Computed values

Crystal & Space group & Functional & Remark & Mixing enthalpy with respect to R3m Cd$_3$Hg$_2$SeTe$_4$ and R3m Cd$_3$Zn$_2$SeTe$_4$ [meV atom⁻¹] \\
\hline
Cd$_6$HgSe$_2$Te$_8$Zn$_3$ & Pm & hybrid DFT (HSE06) & doubtful: it includes the strain energy of another functional's geometry & 0.485 \\
Cd$_3$HgSeTe$_4$Zn & Pm & B1WC & doubtful: it includes the strain energy of another functional's geometry & -2.075 \\